First-principles data

We ran QSGW with the vertex on CdBeSe2 (space group I-42d) and found that its band gap by QSGW with the vertex is 3.38 eV and its least direct gap by QSGW with the vertex is 3.38 eV.
When the Co₃Si(010) surface (space group Cmmm, no. 65) (slab: large) is calculated with DFT (r2SCAN), the adsorption energy of N by r2SCAN is -0.92 eV, the adsorption energy of O by r2SCAN is -0.29 eV and the adsorption energy of N less that of O by r2SCAN is -0.64 eV.
When the AlC₃V₄ MAX phase(101̄0) surface (space group P6₃/mmc, no. 194) is calculated with DFT (r2SCAN), the surface energy is 2.14 J/m².
When Be₇Cu₁₅NaSi₈Te₃₂Zn (space group P1, no. 1) is calculated with r²SCANh, the theoretical band gap is 0.86 eV.
We ran DFT (r2SCAN) on Co₂ScSi₂Zr (space group Pmn2₁, no. 31) and found that its formation energy is -0.81 eV per atom.
When GaSeSi₃ (space group R3m, no. 160) is calculated with HSE06+D3, the formation energy is -0.06 eV per atom.
When Cr6Sb8O25 (space group P-1) is calculated with r²SCAN+U, the bulk modulus is 115 GPa.
We ran hybrid DFT (HSE06) on Ca2ScAlO5 (space group Pnma) and found that its theoretical least direct gap is 5.20 eV, its density is 3.37 g/cm³ and its energy above competing phases is 21 meV/atom.
When BeMgTe₃Zn (space group Cc, no. 9) is calculated with HSEsol, the theoretical band gap is 3.00 eV.
We ran r²SCAN+rVV10 on the (10-14) surface of Mg4Sc5In3S16 (space group R-3m) and found that its surface energy is 0.73 J/m².
When the BiCu₃Te₄(111) surface (space group P4̄3m, no. 215) (slab: large) is calculated with the study of adsorption in BEEF-vdW (on RPBE's structures), the spread of the adsorption energy of H over BEEF-vdW's ensemble is 0.05 eV, the spread of the adsorption energy of CO over BEEF-vdW's ensemble is 0.13 eV and the spread of the adsorption energy of H less that of CO over BEEF-vdW's ensemble is 0.13 eV.
We ran hybrid DFT (HSE06) on AlBa₂FO₉SiSr₄ (space group I4̄, no. 82) and found that its theoretical least direct gap is 6.35 eV.